Simulation summary

## BrGaIn<sub>2</sub>Te<sub>4</sub> (C2)
r²SCAN+rVV10 results
net magnetic moment: 0.0 μB per atom